Simulation summary

We ran r2SCAN+rVV10 on the (001) surface of AuInTe2 (gold indium telluride) (No. 121) and found that its surface energy σ is 0.20 J/m^2. When the (130) CrB-type VB surface (No. 63) is calculated with r²SCAN, the surface energy σ is 4.06 J/m^2. When the (10-1) surface of Mg3VO4 (magnesium vanadium oxide) (No. 13) is calculated with r2SCAN+U, the surface energy σ is 1.19 J/m^2. When the (10-11) surface of Sr3ZnNb2O9 (strontium zinc niobium oxide) (No. 164) is calculated with r²SCAN, the surface energy σ is 1.07 J/m^2. We ran r²SCAN on the (210) intermetallic Ta4NiGa surface (No. 124) (spin-unpolarized) and found that its surface energy σ is 2.99 J/m^2. We ran r²SCAN on the (001) intermetallic Hf3Mn2Ga6 surface (No. 59) and found that its surface energy σ is 1.63 J/m^2. We ran r2SCAN+rVV10 on the (001) surface of CuNbF6 (copper niobium fluoride) (No. 132) (remark: perhaps lowered by a distortion) and found that its surface energy σ is 0.25 J/m^2. We ran r²SCAN on the (111) intermetallic Hf2CoIn surface (No. 225) and found that its surface energy σ is 1.63 J/m^2. When the (001) surface of SrIr2GaSi (strontium iridium gallium silicide) (No. 129) is calculated with r²SCAN, the surface energy σ is 1.35 J/m^2. We ran r²SCAN on the (105) intermetallic Mn5CuGa4 surface (No. 123) and found that its surface energy σ is 1.21 J/m^2. We ran r²SCAN on the (10-12) Ti2SiC surface (No. 194) and found that its surface energy σ is 2.41 J/m^2. We ran r²SCAN on the (210) BaSrCaMoO6 surface (No. 216) and found that its surface energy σ is 0.98 J/m^2.